Relaxed structures from a DFT study of O at the coincidence interface of Ir(111) with N-terminated WC-type TaN(0001)

They can include metastable forms and reference structures, such as a clean host or a free molecule. Learned potentials proposed many of the starting structures, and made any amorphous part.

A periodic cell (Ir93N52OTa39), relaxed in r2SCAN with the first 42 atoms held:
185
Lattice="10.8748 0 0 -5.4374 9.4178 0 -0.4424 0.3898 22.8331" pbc="T T T"
Ta 2.518 2.429 19.241
Ta 5.437 3.144 19.211
Ta 8.373 3.817 19.227
Ta 0.431 4.548 19.25
Ta 3.359 5.335 19.235
Ta 6.307 6.026 19.199
Ta -1.634 6.714 19.235
Ta -3.7 8.926 19.242
Ta 7.546 0.942 19.285
Ta -0.363 1.655 19.287
Ta 1.271 7.481 19.29
Ta 4.24 8.224 19.278
Ta -0.823 9.672 19.267
N 5.052 4.891 20.339
N -2.933 5.482 20.339
N 4.171 2.059 20.404
N 7.041 2.669 20.366
N -0.926 3.288 20.415
N 2.119 4.188 20.413
N -0.013 6.172 20.416
N 3.01 7.044 20.401
N 6.004 7.678 20.366
N -2.02 8.349 20.378
N 9.274 0.473 20.512
N 1.413 1.151 20.454
N 0.789 9.212 20.477
Ir 5.238 0.463 22.201
Ir -0.283 5.341 22.249
Ir -0.427 0.524 22.306
Ir 2.227 0.54 22.324
Ir 7.886 0.484 22.339
Ir 3.841 2.701 22.312
Ir 6.597 2.845 22.31
Ir -1.568 2.986 22.341
Ir 2.414 5.045 22.276
Ir 5.122 5.132 22.324
Ir -3.023 5.276 22.327
Ir 3.671 7.456 22.255
Ir -4.503 7.576 22.338
Ir -1.763 7.695 22.265
Ir 1.035 7.58 22.386
Ir 1.052 2.857 22.463
Ir 6.933 4.024 1.649
Ir -1.249 8.736 1.644
Ir 2.859 1.631 1.704
Ir 5.6 1.639 1.654
Ir 0.113 1.667 1.708
Ir 8.308 1.688 1.673
Ir 1.482 4.032 1.694
Ir 4.218 3.975 1.659
Ir -1.233 4.075 1.677
Ir 2.835 6.33 1.661
Ir 5.533 6.347 1.658
Ir -2.612 6.398 1.66
Ir 0.102 6.396 1.674
Ir -4.006 8.711 1.681
Ir 1.5 8.73 1.681
Ir 4.195 8.702 1.674
Ir 1.477 0.861 3.894
Ir 4.211 0.855 3.873
Ir 6.921 0.861 3.883
Ir 9.633 0.867 3.888
Ir 0.116 3.221 3.872
Ir 2.85 3.196 3.871
Ir 5.563 3.206 3.877
Ir 8.271 3.221 3.873
Ir 4.195 5.549 3.877
Ir -1.252 5.584 3.895
Ir 1.485 5.558 3.894
Ir 6.909 5.571 3.869
Ir -2.59 7.93 3.885
Ir 0.128 7.934 3.895
Ir 2.834 7.913 3.888
Ir 5.548 7.904 3.895
Ir -1.253 2.397 6.085
Ir 1.472 2.402 6.099
Ir 4.202 2.415 6.111
Ir 6.912 2.423 6.117
Ir -2.613 4.78 6.099
Ir 0.106 4.766 6.088
Ir 2.826 4.76 6.102
Ir 5.557 4.762 6.106
Ir -3.954 7.121 6.103
Ir -1.242 7.127 6.108
Ir 1.477 7.119 6.108
Ir 4.196 7.106 6.092
Ir -5.318 9.456 6.083
Ir -2.589 9.477 6.103
Ir 0.128 9.482 6.115
Ir 2.837 9.467 6.1
Ir -1.3 3.969 8.241
Ir 0.077 1.588 8.274
Ir 2.836 1.641 8.322
Ir 5.565 1.639 8.334
Ir 8.231 1.605 8.326
Ir 1.435 3.968 8.284
Ir 4.191 3.954 8.328
Ir 6.897 3.99 8.348
Ir 0.113 6.308 8.279
Ir 2.833 6.251 8.331
Ir 5.581 6.303 8.329
Ir 1.508 8.618 8.334
Ir 4.195 8.626 8.307
Ir -3.939 8.698 8.313
Ir -1.197 8.709 8.338
Ir -2.562 6.345 8.351
Ir -0.14 3.087 10.379
Ir 2.724 3.276 10.447
Ir 0.157 7.769 10.436
Ir 9.568 0.746 10.466
Ir 1.406 0.904 10.478
Ir 4.208 1.05 10.52
Ir 7.999 3.076 10.528
Ir 4.375 5.398 10.495
Ir 7.082 5.632 10.53
Ir 2.871 7.699 10.469
Ir 5.617 7.88 10.461
Ir -2.511 8.043 10.482
Ir 6.873 0.634 10.556
O -0.124 5.075 10.61
N 2.29 4.099 12.246
N -0.039 6.805 12.238
N 4.265 1.976 12.316
N 7.173 2.773 12.323
N 5.031 4.887 12.316
N -2.907 5.622 12.317
N 9.328 0.561 12.446
N 1.283 1.249 12.444
N -0.759 3.284 12.366
Ta 0.446 4.86 12.362
N 2.908 7.125 12.377
N 5.844 7.821 12.428
N -2.162 8.497 12.402
N 0.895 9.368 12.386
Ta 4.609 0.317 13.506
Ta 7.586 1.063 13.527
Ta 2.591 2.489 13.498
Ta 5.488 3.198 13.48
Ta 8.461 3.916 13.472
Ta 3.374 5.364 13.477
Ta 6.299 6.074 13.48
Ta -1.643 6.828 13.494
Ta 1.269 7.621 13.538
Ta 4.187 8.259 13.546
Ta -0.382 1.761 13.606
Ta -3.739 8.987 13.563
N 9.219 0.503 15.036
N 1.292 1.249 15.023
N 4.221 1.966 14.972
N 7.142 2.682 14.977
N 2.244 4.103 14.996
N 5.066 4.864 14.959
N -2.88 5.569 14.966
N 0.011 6.432 14.992
N 2.948 7.038 15.003
N 5.88 7.753 15.009
N -2.071 8.5 14.999
N 0.855 9.237 15.003
N -0.888 3.318 15.058
Ta 0.449 4.603 16.256
Ta 7.551 0.98 16.407
Ta -0.397 1.704 16.424
Ta 2.548 2.448 16.379
Ta 5.474 3.16 16.358
Ta 8.396 3.869 16.369
Ta 3.376 5.329 16.362
Ta 6.309 6.055 16.359
Ta -1.634 6.786 16.362
Ta 1.274 7.51 16.394
Ta 4.207 8.223 16.406
Ta -3.733 8.959 16.398
Ta -0.81 9.691 16.389
N 2.09 4.129 17.745
N 5.038 4.847 17.741
N -2.894 5.556 17.747
N 9.234 0.481 17.827
N 1.294 1.218 17.797
N 4.207 1.954 17.773
N 7.134 2.647 17.769
N -0.805 3.386 17.77
N 0.033 6.265 17.764
N 2.942 7.017 17.795
N 5.89 7.736 17.769
N -2.045 8.465 17.773
N 0.858 9.185 17.82

A periodic cell (Ir93N52Ta39), relaxed in r2SCAN with the first 42 atoms held:
184
Lattice="10.8748 0 0 -5.4374 9.4178 0 -0.4424 0.3898 22.8331" pbc="T T T"
Ta 2.518 2.429 19.241
Ta 5.437 3.144 19.211
Ta 8.373 3.817 19.227
Ta 0.431 4.548 19.25
Ta 3.359 5.335 19.235
Ta 6.307 6.026 19.199
Ta -1.634 6.714 19.235
Ta -3.7 8.926 19.242
Ta 7.546 0.942 19.285
Ta -0.363 1.655 19.287
Ta 1.271 7.481 19.29
Ta 4.24 8.224 19.278
Ta -0.823 9.672 19.267
N 5.052 4.891 20.339
N -2.933 5.482 20.339
N 4.171 2.059 20.404
N 7.041 2.669 20.366
N -0.926 3.288 20.415
N 2.119 4.188 20.413
N -0.013 6.172 20.416
N 3.01 7.044 20.401
N 6.004 7.678 20.366
N -2.02 8.349 20.378
N 9.274 0.473 20.512
N 1.413 1.151 20.454
N 0.789 9.212 20.477
Ir 5.238 0.463 22.201
Ir -0.283 5.341 22.249
Ir -0.427 0.524 22.306
Ir 2.227 0.54 22.324
Ir 7.886 0.484 22.339
Ir 3.841 2.701 22.312
Ir 6.597 2.845 22.31
Ir -1.568 2.986 22.341
Ir 2.414 5.045 22.276
Ir 5.122 5.132 22.324
Ir -3.023 5.276 22.327
Ir 3.671 7.456 22.255
Ir -4.503 7.576 22.338
Ir -1.763 7.695 22.265
Ir 1.035 7.58 22.386
Ir 1.052 2.857 22.463
Ir -1.248 8.733 1.644
Ir 2.86 1.629 1.708
Ir 5.601 1.637 1.655
Ir 0.113 1.665 1.714
Ir 8.31 1.685 1.676
Ir 1.482 4.026 1.702
Ir 4.218 3.973 1.663
Ir 6.934 4.022 1.652
Ir -1.23 4.072 1.681
Ir 2.833 6.327 1.663
Ir 5.532 6.345 1.668
Ir -2.608 6.395 1.665
Ir 0.105 6.393 1.677
Ir -4.002 8.716 1.691
Ir 1.5 8.726 1.684
Ir 4.193 8.7 1.679
Ir 4.212 0.849 3.88
Ir 1.479 0.86 3.909
Ir 6.922 0.854 3.886
Ir 9.633 0.865 3.899
Ir 0.117 3.213 3.888
Ir 2.85 3.191 3.882
Ir 5.566 3.2 3.88
Ir 8.272 3.216 3.88
Ir 1.483 5.546 3.909
Ir 4.192 5.542 3.884
Ir -1.248 5.575 3.908
Ir 6.912 5.567 3.869
Ir -2.588 7.926 3.885
Ir 0.13 7.926 3.901
Ir 2.837 7.907 3.893
Ir 5.551 7.903 3.902
Ir -1.251 2.401 6.109
Ir 1.467 2.399 6.133
Ir 4.199 2.409 6.119
Ir 6.916 2.41 6.124
Ir 2.817 4.74 6.125
Ir -2.611 4.773 6.104
Ir 0.111 4.752 6.126
Ir 5.563 4.755 6.101
Ir -3.947 7.12 6.105
Ir -1.239 7.116 6.111
Ir 1.48 7.103 6.112
Ir 4.196 7.092 6.096
Ir -5.319 9.45 6.091
Ir -2.586 9.477 6.12
Ir 0.13 9.47 6.121
Ir 2.841 9.456 6.106
Ir 0.065 1.585 8.306
Ir 2.842 1.647 8.344
Ir 5.572 1.622 8.348
Ir 8.228 1.573 8.344
Ir 4.207 3.946 8.319
Ir -1.311 3.987 8.303
Ir 6.888 3.987 8.327
Ir 2.852 6.247 8.313
Ir 0.092 6.299 8.307
Ir 5.591 6.306 8.323
Ir 1.5 8.6 8.339
Ir 4.192 8.615 8.317
Ir -3.938 8.712 8.319
Ir -2.573 6.348 8.35
Ir -1.183 8.692 8.354
Ir 1.381 4.01 8.482
Ir -0.285 3.046 10.412
Ir 9.548 0.662 10.507
Ir 1.424 0.91 10.473
Ir 4.239 0.993 10.538
Ir 7.951 3.055 10.53
Ir 2.865 3.263 10.459
Ir 4.421 5.393 10.488
Ir 7.111 5.621 10.533
Ir 0.179 7.631 10.463
Ir 2.87 7.631 10.479
Ir 5.623 7.865 10.461
Ir -2.507 8.038 10.479
Ir 6.875 0.602 10.564
Ta 0.825 5.02 11.291
N -0.052 6.572 12.207
N 4.278 1.977 12.313
N 2.302 4.11 12.259
N 5.056 4.884 12.329
N -2.871 5.635 12.316
N 1.314 1.286 12.421
N 7.187 2.797 12.352
N -0.507 3.681 12.396
N 2.887 7.069 12.399
N 5.838 7.847 12.434
N -2.151 8.48 12.408
N 0.904 9.324 12.381
N 9.374 0.561 12.477
Ta -2.38 3.917 13.439
Ta 4.626 0.304 13.511
Ta 7.607 1.066 13.521
Ta -0.36 1.913 13.481
Ta 2.616 2.512 13.503
Ta 5.488 3.196 13.493
Ta 3.41 5.339 13.504
Ta 6.312 6.083 13.479
Ta -1.619 6.841 13.497
Ta 1.216 7.59 13.519
Ta -3.732 9.003 13.543
Ta 4.168 8.239 13.556
N -2.872 5.572 14.937
N 9.201 0.502 15.031
N 1.284 1.275 14.977
N 4.228 1.967 14.977
N 7.145 2.671 14.98
N -0.884 3.33 15.037
N 2.262 4.106 15.001
N 5.073 4.868 14.965
N 0 6.444 14.995
N 2.939 7.038 14.994
N 5.876 7.761 14.995
N -2.074 8.507 15
N 0.854 9.229 14.995
Ta 0.45 4.612 16.244
Ta 7.553 0.98 16.402
Ta -0.401 1.708 16.391
Ta 2.549 2.453 16.377
Ta 5.479 3.159 16.362
Ta 8.397 3.869 16.358
Ta 3.381 5.331 16.37
Ta 6.312 6.06 16.357
Ta -1.635 6.797 16.364
Ta 1.267 7.516 16.392
Ta 4.204 8.231 16.403
Ta -3.739 8.967 16.388
Ta -0.811 9.694 16.39
N 2.091 4.133 17.744
N 5.042 4.849 17.742
N -2.893 5.558 17.743
N 9.239 0.487 17.82
N 1.288 1.223 17.786
N 4.206 1.956 17.774
N 7.138 2.65 17.768
N -0.806 3.383 17.759
N 0.031 6.272 17.762
N 2.941 7.022 17.795
N 5.891 7.74 17.765
N -2.05 8.47 17.77
N 0.858 9.186 17.82

A periodic cell (Ir93N52Ta39), relaxed in r2SCAN with the first 42 atoms held:
184
Lattice="10.8748 0 0 -5.4374 9.4178 0 -0.4424 0.3898 22.8331" pbc="T T T"
Ta 2.518 2.429 19.241
Ta 5.437 3.144 19.211
Ta 8.373 3.817 19.227
Ta 0.431 4.548 19.25
Ta 3.359 5.335 19.235
Ta 6.307 6.026 19.199
Ta -1.634 6.714 19.235
Ta -3.7 8.926 19.242
Ta 7.546 0.942 19.285
Ta -0.363 1.655 19.287
Ta 1.271 7.481 19.29
Ta 4.24 8.224 19.278
Ta -0.823 9.672 19.267
N 5.052 4.891 20.339
N -2.933 5.482 20.339
N 4.171 2.059 20.404
N 7.041 2.669 20.366
N -0.926 3.288 20.415
N 2.119 4.188 20.413
N -0.013 6.172 20.416
N 3.01 7.044 20.401
N 6.004 7.678 20.366
N -2.02 8.349 20.378
N 9.274 0.473 20.512
N 1.413 1.151 20.454
N 0.789 9.212 20.477
Ir 5.238 0.463 22.201
Ir -0.283 5.341 22.249
Ir -0.427 0.524 22.306
Ir 2.227 0.54 22.324
Ir 7.886 0.484 22.339
Ir 3.841 2.701 22.312
Ir 6.597 2.845 22.31
Ir -1.568 2.986 22.341
Ir 2.414 5.045 22.276
Ir 5.122 5.132 22.324
Ir -3.023 5.276 22.327
Ir 3.671 7.456 22.255
Ir -4.503 7.576 22.338
Ir -1.763 7.695 22.265
Ir 1.035 7.58 22.386
Ir 1.052 2.857 22.463
Ir -1.247 8.75 1.642
Ir 2.858 1.649 1.711
Ir 0.116 1.688 1.718
Ir 5.601 1.653 1.656
Ir 8.312 1.704 1.676
Ir 1.483 4.045 1.701
Ir 4.219 3.989 1.663
Ir 6.934 4.037 1.651
Ir -1.229 4.086 1.681
Ir 2.835 6.346 1.663
Ir -2.611 6.412 1.661
Ir 0.104 6.412 1.677
Ir 5.532 6.362 1.659
Ir -4.002 8.731 1.686
Ir 1.499 8.746 1.678
Ir 4.199 8.724 1.681
Ir 1.485 0.893 3.914
Ir 4.217 0.88 3.877
Ir 6.925 0.886 3.883
Ir 9.627 0.895 3.903
Ir 2.853 3.226 3.878
Ir 5.568 3.233 3.881
Ir 0.117 3.26 3.899
Ir 8.271 3.251 3.881
Ir -1.25 5.614 3.895
Ir 1.489 5.588 3.9
Ir 4.198 5.578 3.881
Ir 6.91 5.598 3.873
Ir 2.849 7.945 3.874
Ir 5.547 7.94 3.895
Ir -2.588 7.959 3.882
Ir 0.137 7.961 3.908
Ir 2.851 0.107 6.105
Ir -1.252 2.458 6.108
Ir 1.473 2.458 6.119
Ir 4.205 2.453 6.116
Ir 6.916 2.454 6.12
Ir -2.612 4.821 6.113
Ir 0.112 4.821 6.108
Ir 2.829 4.805 6.115
Ir 5.559 4.798 6.107
Ir 4.204 7.149 6.102
Ir -3.95 7.169 6.093
Ir -1.236 7.177 6.107
Ir 1.485 7.159 6.114
Ir -5.316 9.512 6.087
Ir 0.136 9.513 6.13
Ir 2.841 9.5 6.114
Ir 8.229 1.639 8.333
Ir 0.074 1.662 8.295
Ir 2.837 1.692 8.331
Ir 1.427 4.035 8.322
Ir 4.19 3.994 8.329
Ir 6.89 4.016 8.336
Ir -1.297 4.059 8.304
Ir 5.587 6.339 8.319
Ir -2.557 6.427 8.335
Ir 0.146 6.383 8.304
Ir 4.211 8.683 8.303
Ir -3.943 8.764 8.303
Ir -1.196 8.77 8.337
Ir 5.576 1.658 8.355
Ir 2.836 6.32 8.356
Ir 1.494 8.648 8.379
Ir -0.179 3.214 10.429
Ir 2.698 3.336 10.439
Ir 9.565 0.779 10.467
Ir 1.409 0.969 10.477
Ir 4.199 1.089 10.519
Ir 7.958 3.074 10.532
Ir 4.423 5.403 10.506
Ir 7.122 5.633 10.54
Ir -1.003 5.933 10.498
Ir 2.988 7.749 10.494
Ir 5.638 7.921 10.457
Ir -2.535 8.096 10.459
Ir 6.854 0.628 10.556
N -0.031 6.575 12.163
N 4.266 1.938 12.325
N 7.157 2.715 12.325
N 2.341 4.05 12.275
N 5.037 4.838 12.325
N 2.9 7.063 12.338
N 0.893 9.252 12.31
N 9.298 0.532 12.433
N 1.289 1.233 12.445
N -0.807 3.235 12.382
Ta 0.493 4.699 12.449
N -2.923 5.553 12.356
N 5.85 7.795 12.427
N -2.131 8.432 12.382
Ta 4.626 0.258 13.475
Ta 7.555 0.993 13.508
Ta 2.605 2.432 13.516
Ta 5.489 3.156 13.491
Ta 8.428 3.852 13.505
Ta 3.389 5.337 13.488
Ta 6.289 6.04 13.487
Ta -1.624 6.768 13.487
Ta 1.238 7.543 13.463
Ta 4.177 8.218 13.539
Ta -3.735 8.947 13.545
Ta -0.392 1.696 13.603
N 9.213 0.466 15.025
N 1.293 1.21 15.024
N 4.224 1.929 14.974
N 7.133 2.648 14.977
N 2.252 4.07 14.999
N 5.068 4.841 14.965
N -2.883 5.538 14.971
N 0 6.404 14.986
N 2.944 7.009 14.987
N 5.88 7.728 15.003
N -2.07 8.46 14.986
N 0.85 9.195 14.973
N -0.897 3.274 15.054
Ta 0.447 4.578 16.247
Ta 7.546 0.952 16.398
Ta -0.399 1.677 16.423
Ta 2.548 2.42 16.381
Ta 5.472 3.134 16.361
Ta 8.394 3.843 16.375
Ta 3.373 5.309 16.362
Ta 6.307 6.034 16.362
Ta -1.635 6.763 16.361
Ta 1.271 7.487 16.374
Ta 4.203 8.202 16.401
Ta -3.732 8.934 16.393
Ta -0.81 9.664 16.379
N 2.085 4.116 17.743
N 5.035 4.833 17.742
N -2.894 5.541 17.749
N 9.232 0.467 17.825
N 1.294 1.202 17.796
N 4.207 1.936 17.773
N 7.133 2.628 17.77
N -0.802 3.372 17.767
N 0.033 6.252 17.759
N 2.936 7.005 17.79
N 5.889 7.724 17.768
N -2.045 8.451 17.77
N 0.857 9.167 17.813

A slab (Ir93N52OTa39), relaxed in r2SCAN with the first 42 atoms held:
185
Lattice="10.8748 0 0 -5.4374 9.4178 0 0 0 33.91" pbc="T T F"
Ta 2.518 2.429 13.333
Ta 5.437 3.144 13.303
Ta 8.373 3.817 13.319
Ta 0.431 4.548 13.342
Ta 3.359 5.335 13.327
Ta 6.307 6.026 13.291
Ta -1.634 6.714 13.327
Ta -3.7 8.926 13.334
Ta 4.614 0.254 13.359
Ta 7.546 0.942 13.377
Ta -0.363 1.655 13.379
Ta 1.271 7.481 13.382
Ta 4.24 8.224 13.37
N 5.052 4.891 14.431
N -2.933 5.482 14.431
N 1.413 1.151 14.546
N 4.171 2.059 14.496
N 7.041 2.669 14.458
N -0.926 3.288 14.507
N 2.119 4.188 14.505
N -0.013 6.172 14.508
N 3.01 7.044 14.493
N 6.004 7.678 14.458
N -2.02 8.349 14.47
N 9.274 0.473 14.604
N 0.789 9.212 14.569
Ir 5.238 0.463 16.293
Ir -0.283 5.341 16.341
Ir 3.671 7.456 16.347
Ir 2.227 0.54 16.417
Ir 7.886 0.484 16.431
Ir 10.448 0.524 16.398
Ir 3.841 2.701 16.404
Ir 6.597 2.845 16.402
Ir -1.568 2.986 16.433
Ir 2.414 5.045 16.368
Ir 5.122 5.132 16.416
Ir -3.023 5.276 16.419
Ir 6.372 7.576 16.43
Ir -1.763 7.695 16.357
Ir 1.035 7.58 16.478
Ir 1.052 2.857 16.555
N 9.225 0.483 6.527
N 1.279 1.205 6.517
N 4.205 1.928 6.509
N 7.135 2.654 6.512
N -0.811 3.378 6.516
N 2.118 4.103 6.51
N 5.044 4.825 6.499
N -2.903 5.549 6.502
N 0.025 6.276 6.518
N 2.954 7.001 6.521
N 5.879 7.722 6.51
N -2.07 8.447 6.513
N 0.858 9.174 6.527
Ta 4.619 0.231 7.51
Ta 7.551 0.958 7.519
Ta -0.394 1.684 7.519
Ta 2.531 2.405 7.506
Ta 5.458 3.126 7.493
Ta 8.393 3.853 7.498
Ta 0.45 4.579 7.508
Ta 3.373 5.303 7.5
Ta 6.297 6.028 7.486
Ta -1.646 6.752 7.499
Ta 1.283 7.479 7.519
Ta 4.206 8.209 7.516
Ta -3.746 8.929 7.505
N 9.227 0.471 9.108
N 1.277 1.197 9.098
N 4.204 1.915 9.088
N 7.136 2.632 9.089
N -0.809 3.36 9.096
N 2.112 4.094 9.09
N 5.038 4.82 9.075
N -2.897 5.539 9.078
N 0.032 6.268 9.096
N 2.949 7.002 9.1
N 5.879 7.726 9.088
N -2.06 8.442 9.091
N 0.866 9.162 9.107
Ta 5.459 3.126 10.446
Ta 6.299 6.028 10.439
Ta 4.627 0.231 10.468
Ta 7.555 0.95 10.48
Ta -0.391 1.675 10.48
Ta 2.531 2.406 10.462
Ta 8.392 3.844 10.452
Ta 0.442 4.574 10.464
Ta 3.365 5.307 10.454
Ta -1.644 6.75 10.454
Ta 1.28 7.477 10.48
Ta 4.209 8.203 10.474
Ta -3.735 8.926 10.46
N 5.034 4.829 11.832
N -2.899 5.535 11.834
N 9.237 0.465 11.908
N 1.288 1.196 11.873
N 4.203 1.928 11.864
N 7.131 2.625 11.857
N -0.815 3.352 11.87
N 2.102 4.104 11.86
N 0.028 6.265 11.88
N 2.942 7.003 11.881
N 5.889 7.721 11.853
N -2.051 8.447 11.861
N 0.861 9.168 11.909
Ir 2.423 2.05 18.635
Ir -0.324 2.084 18.643
Ir 5.156 2.051 18.585
Ir 7.866 2.094 18.605
Ir 1.047 4.445 18.619
Ir 3.782 4.387 18.591
Ir 6.495 4.428 18.581
Ir -1.672 4.478 18.604
Ir 2.404 6.745 18.597
Ir -3.053 6.802 18.59
Ir -0.338 6.806 18.605
Ir 5.096 6.755 18.593
Ir -4.442 9.124 18.622
Ir -1.696 9.148 18.574
Ir 1.055 9.142 18.607
Ir 3.756 9.118 18.619
Ir 1.036 1.291 20.833
Ir 3.765 1.279 20.81
Ir 6.48 1.281 20.818
Ir 9.2 1.299 20.826
Ir 2.41 3.632 20.81
Ir 5.131 3.632 20.814
Ir 7.842 3.645 20.813
Ir -0.313 3.659 20.814
Ir -1.679 6.006 20.836
Ir 1.048 5.995 20.828
Ir 3.76 5.982 20.816
Ir 6.482 5.992 20.813
Ir -3.033 8.349 20.825
Ir 2.394 8.345 20.825
Ir 5.109 8.336 20.84
Ir -0.317 8.355 20.827
Ir 5.128 0.5 23.044
Ir 9.202 2.843 23.037
Ir 1.046 2.856 23.049
Ir 3.765 2.864 23.044
Ir 6.481 2.861 23.043
Ir 2.387 5.211 23.049
Ir 5.113 5.206 23.028
Ir 7.835 5.213 23.046
Ir 6.478 7.555 23.047
Ir 2.41 0.505 23.053
Ir 7.836 0.495 23.05
Ir 10.564 0.497 23.061
Ir -0.316 5.209 23.054
Ir -1.688 7.568 23.061
Ir 1.045 7.565 23.064
Ir 3.761 7.552 23.057
Ir -0.314 2.089 25.248
Ir 2.414 2.091 25.229
Ir -1.669 4.466 25.224
Ir 5.121 6.75 25.248
Ir -4.397 9.119 25.231
Ir -1.671 9.113 25.241
Ir 1.045 9.122 25.24
Ir 3.769 9.12 25.221
Ir 5.124 2.112 25.277
Ir 7.837 2.107 25.259
Ir 3.769 4.423 25.268
Ir 6.481 4.423 25.29
Ir 1.004 4.471 25.294
Ir -3 6.761 25.284
Ir -0.322 6.77 25.287
Ir 2.357 6.755 25.285
Ir 9.209 1.198 27.399
Ir 1.067 1.264 27.424
Ir 3.732 1.285 27.387
Ir 6.525 1.296 27.393
Ir 2.42 3.668 27.376
Ir 7.861 3.673 27.418
Ir 3.738 5.957 27.373
Ir 6.476 5.997 27.375
Ir 5.124 8.31 27.414
Ir -3.045 8.388 27.392
Ir 2.405 8.379 27.39
Ir -0.308 8.499 27.375
Ir -0.233 3.522 27.47
O -1.579 4.115 28.656

A slab (Ir93N52OTa39), relaxed in r2SCAN with the first 42 atoms held:
185
Lattice="10.8748 0 0 -5.4374 9.4178 0 0 0 33.91" pbc="T T F"
Ta 2.518 2.429 13.333
Ta 5.437 3.144 13.303
Ta 8.373 3.817 13.319
Ta 0.431 4.548 13.342
Ta 3.359 5.335 13.327
Ta 6.307 6.026 13.291
Ta -1.634 6.714 13.327
Ta -3.7 8.926 13.334
Ta 4.614 0.254 13.359
Ta 7.546 0.942 13.377
Ta -0.363 1.655 13.379
Ta 1.271 7.481 13.382
Ta 4.24 8.224 13.37
N 5.052 4.891 14.431
N -2.933 5.482 14.431
N 1.413 1.151 14.546
N 4.171 2.059 14.496
N 7.041 2.669 14.458
N -0.926 3.288 14.507
N 2.119 4.188 14.505
N -0.013 6.172 14.508
N 3.01 7.044 14.493
N 6.004 7.678 14.458
N -2.02 8.349 14.47
N 9.274 0.473 14.604
N 0.789 9.212 14.569
Ir 5.238 0.463 16.293
Ir -0.283 5.341 16.341
Ir 3.671 7.456 16.347
Ir 2.227 0.54 16.417
Ir 7.886 0.484 16.431
Ir 10.448 0.524 16.398
Ir 3.841 2.701 16.404
Ir 6.597 2.845 16.402
Ir -1.568 2.986 16.433
Ir 2.414 5.045 16.368
Ir 5.122 5.132 16.416
Ir -3.023 5.276 16.419
Ir 6.372 7.576 16.43
Ir -1.763 7.695 16.357
Ir 1.035 7.58 16.478
Ir 1.052 2.857 16.555
N 9.225 0.482 6.527
N 1.279 1.205 6.517
N 4.205 1.928 6.51
N 7.135 2.653 6.512
N -0.811 3.378 6.517
N 2.118 4.103 6.511
N 5.044 4.825 6.499
N -2.903 5.549 6.502
N 0.025 6.276 6.518
N 2.954 7.001 6.521
N 5.879 7.722 6.51
N -2.07 8.447 6.513
N 0.858 9.174 6.527
Ta 4.619 0.231 7.511
Ta 7.551 0.958 7.52
Ta -0.394 1.684 7.52
Ta 2.531 2.405 7.506
Ta 5.458 3.126 7.494
Ta 8.393 3.853 7.498
Ta 0.45 4.579 7.508
Ta 3.373 5.303 7.5
Ta 6.297 6.027 7.486
Ta -1.647 6.752 7.499
Ta 1.283 7.479 7.519
Ta 4.206 8.209 7.516
Ta -3.746 8.929 7.505
N 9.227 0.471 9.108
N 1.277 1.197 9.098
N 4.204 1.915 9.088
N 7.136 2.631 9.09
N -0.809 3.36 9.096
N 2.111 4.094 9.09
N 5.038 4.82 9.076
N -2.897 5.538 9.078
N 0.032 6.268 9.096
N 2.949 7.002 9.1
N 5.878 7.726 9.088
N -2.06 8.442 9.091
N 0.866 9.162 9.107
Ta 5.459 3.126 10.446
Ta 6.299 6.028 10.439
Ta 4.627 0.231 10.468
Ta 7.555 0.95 10.48
Ta -0.391 1.675 10.48
Ta 2.531 2.406 10.462
Ta 8.392 3.844 10.452
Ta 0.442 4.574 10.465
Ta 3.365 5.307 10.454
Ta -1.644 6.75 10.454
Ta 1.28 7.477 10.481
Ta 4.209 8.203 10.474
Ta -3.736 8.926 10.46
N 5.034 4.828 11.832
N -2.899 5.535 11.834
N 9.237 0.465 11.908
N 1.288 1.196 11.873
N 4.203 1.928 11.864
N 7.131 2.625 11.857
N -0.815 3.352 11.87
N 2.103 4.104 11.861
N 0.027 6.265 11.88
N 2.942 7.003 11.881
N 5.889 7.721 11.853
N -2.051 8.447 11.861
N 0.861 9.168 11.909
Ir -0.326 2.085 18.643
Ir 2.423 2.051 18.636
Ir 5.157 2.051 18.586
Ir 7.866 2.093 18.604
Ir 1.046 4.447 18.617
Ir 3.783 4.391 18.592
Ir 6.495 4.426 18.579
Ir -1.672 4.478 18.605
Ir 2.402 6.745 18.595
Ir -3.055 6.803 18.593
Ir -0.337 6.807 18.606
Ir 5.101 6.756 18.594
Ir -4.441 9.126 18.621
Ir -1.695 9.149 18.575
Ir 1.056 9.142 18.607
Ir 3.757 9.119 18.621
Ir 1.035 1.293 20.829
Ir 3.766 1.28 20.811
Ir 6.48 1.282 20.816
Ir 9.2 1.298 20.831
Ir 2.409 3.633 20.81
Ir 5.127 3.633 20.814
Ir 7.843 3.645 20.813
Ir -0.312 3.659 20.814
Ir -1.677 6.008 20.834
Ir 1.05 5.995 20.83
Ir 3.757 5.984 20.815
Ir 6.48 5.99 20.816
Ir -3.033 8.348 20.822
Ir 2.395 8.347 20.829
Ir 5.112 8.337 20.84
Ir -0.314 8.356 20.827
Ir 2.41 0.505 23.049
Ir 5.127 0.5 23.044
Ir 1.041 2.846 23.046
Ir 3.767 2.86 23.043
Ir 6.483 2.867 23.044
Ir 9.197 2.855 23.042
Ir 2.398 5.212 23.047
Ir 5.135 5.206 23.029
Ir 7.849 5.215 23.048
Ir 3.765 7.548 23.047
Ir 7.836 0.497 23.056
Ir 10.558 0.498 23.06
Ir -0.325 5.21 23.054
Ir -1.687 7.571 23.062
Ir 1.046 7.565 23.066
Ir 6.482 7.559 23.059
Ir -0.322 2.088 25.248
Ir 7.83 2.087 25.23
Ir 1.031 4.467 25.224
Ir -4.4 9.123 25.221
Ir -1.675 9.126 25.235
Ir 1.042 9.111 25.246
Ir 3.767 9.118 25.232
Ir 2.409 2.114 25.258
Ir 5.12 2.112 25.276
Ir 3.761 4.422 25.292
Ir 6.474 4.424 25.269
Ir -1.641 4.473 25.298
Ir 5.117 6.75 25.25
Ir -2.995 6.76 25.286
Ir -0.318 6.772 25.288
Ir 2.363 6.76 25.284
Ir 1.034 1.199 27.399
Ir 3.717 1.298 27.392
Ir 6.511 1.286 27.389
Ir 9.175 1.265 27.425
Ir 2.381 3.676 27.42
Ir 7.823 3.671 27.378
Ir 3.76 6 27.376
Ir 6.501 5.957 27.372
Ir 5.12 8.31 27.415
Ir -3.041 8.384 27.391
Ir 2.41 8.386 27.392
Ir -0.326 8.5 27.375
Ir -0.397 3.525 27.47
O 0.946 4.112 28.661
